Q: What does DFT (r2SCAN) give for SrMg₄Zn in Pmma, #51?
A: The plasma frequency is 4.37 eV, the rms Fermi velocity is 6.35 ×10⁵ m/s, the resistivity times mean free path is 17.6 ×10⁻¹⁶ Ω m², the lowest plasma frequency is 3.06 eV, the highest plasma frequency is 5.20 eV and the resistivity times mean free path along best axis is 13.1 ×10⁻¹⁶ Ω m².

Task: estimate the hybrid DFT (HSE06) result for Ag₂CuAlO₄ in P2/m, #10.
Answer: calculated least direct gap 1.92 eV

Q: What does r²SCAN+U give for Ag2ZnFeF7 in Imma?
A: The energy above hull is 9 meV/atom and the density is 5.31 g/cm³.

Q: What does DFT (r2SCAN) give for MgCu2Ga in P63/mmc?
A: The resistivity times mean free path along worst axis is 16.1 ×10⁻¹⁶ Ω m².

Task: estimate the r²SCAN+rVV10 result for C₁₆H₁₂O₂S in P1̄, #2.
Answer: electrons per atom (filled shells, C 2p) 2.9, band centre from the valence band top (filled shells, C 2p) -4.62 eV, electrons per atom (filled shells, H 1s) 0.7, band centre from the valence band top (filled shells, H 1s) -5.75 eV, electrons per atom (filled shells, O 2p) 4.8 and band centre from the valence band top (filled shells, O 2p) -3.54 eV

Q: What does DFT (r2SCAN) give for Nb₄NiSi in P4/mcc, #124?
A: The bulk modulus is 200 GPa.

Q: What does DFT (r2SCAN) give for Ba₅Er₈Zn₄O₂₁ in I4/m, #87 (remark: 4f levels left out)?
A: The gap slope with pressure is 0.2 meV/GPa, the calculated gap slope with log volume is -0.03 eV, the calculated least direct gap slope with log volume is -0.17 eV and the hydrostatic bulk modulus is 137 GPa.

Task: estimate the r²SCAN+rVV10 result for Ra₃Sc₂S₆ in I4/mmm, #139.
Answer: mean electron mass 1.00 electron masses

Task: estimate the r²SCAN+rVV10 result for Tl₂SnGeCl₆ in Cm, #8.
Answer: calculated least direct gap with spin-orbit coupling 3.04 eV

Task: estimate the hybrid DFT (HSE06) result for C₁₄H₁₀ClP in P2₁, #4.
Answer: calculated least direct gap 4.30 eV and calculated band gap with spin-orbit coupling 4.30 eV

Task: estimate the r²SCAN+rVV10 result for Sr₆Te₅ in C2/m, #12.
Answer: mean electron mass 0.53 electron masses

Task: estimate the DFT (r2SCAN) result for Sr5Ca4 in I4/mmm.
Answer: mean Bader basin volume (Sr) 40.5 Å³ and mean Bader basin volume (Ca) 62.6 Å³

Q: What does DFT (r2SCAN) give for GdCuPb in P6₃/mmc, #194?
A: The states at Fermi level with spin-orbit coupling is 0.21 per eV per atom.

Task: estimate the hybrid DFT (HSE06) result for CaAg₂GeF₈ in P2/m, #10.
Answer: calculated band gap 3.7 eV

Task: estimate the DFT (r2SCAN) result for MgPa4O10 in I4/m.
Answer: site moments (Pa) 0.38 μB

Task: estimate the hybrid DFT (HSE06) result for C18H18Cl2N2 in P21/c.
Answer: calculated least direct gap 3.54 eV and calculated band gap with spin-orbit coupling 3.46 eV

Task: estimate the DFT (r2SCAN) result for Ca₃Ni₂P₃ in Cmcm, #63.
Answer: colour CIELAB (L*) 68, colour CIELAB (a*) 3, colour CIELAB (b*) -2 and colour CIELAB (C*) 3

Q: What does DFT (r2SCAN) give for Nb₆PtGa in I4/mmm, #139?
A: The absorption of a small sphere in water (400 to 700 nm) is 12 μm²/μm³ and the absorption of a small sphere in water (700 to 1350 nm) is 3.8 μm²/μm³.

Q: What does r²SCAN+rVV10 give for C₄H₁₂CuN₁₀O₂ in P2₁/c, #14?
A: The electrons per atom (filled shells, N 2p) is 3.5, the band centre from the valence band top (filled shells, N 2p) is -5.22 eV, the electrons per atom (filled shells, H 1s) is 0.5 and the band centre from the valence band top (filled shells, H 1s) is -6.90 eV.

Task: estimate the r²SCAN+U result for Rb₂SrPuBr₆ in P2₁/c, #14.
Answer: field gradient Vzz (Rb) -1.56 ×10²¹ V/m², field gradient's asymmetry (Rb) 0.59, quadrupole coupling size (Rb) 5.03 MHz, highest NQR line (Rb) 2.66 MHz, field gradient Vzz (Sr) 0.60 ×10²¹ V/m² and field gradient's asymmetry (Sr) 0.88

Q: What does DFT (r2SCAN) give for CaNiGa in P4/nmm?
A: The mean Bader basin volume (Ca) is 15.5 Å³, the mean Bader basin volume (Ni) is 16.6 Å³ and the mean Bader basin volume (Ga) is 27.5 Å³.

Q: What does DFT (r2SCAN) give for Ba₂Zn₄Ga₃Sn in P4̄m2, #115?
A: The colour CIELAB (L*) is 78, the colour CIELAB (a*) is 0.00, the colour CIELAB (b*) is -2 and the colour CIELAB (C*) is 2.

Q: What does hybrid DFT (HSE06) give for Rb₃LiTc₂O₈ in P3̄m1, #164?
A: The sizes of the largest moments within atomic spheres (Tc) is 0.41 μB.

Task: estimate the DFT (r2SCAN) result for CrPTe in P2₁3, #198.
Answer: mean spins with what they induce (Cr) 3 μB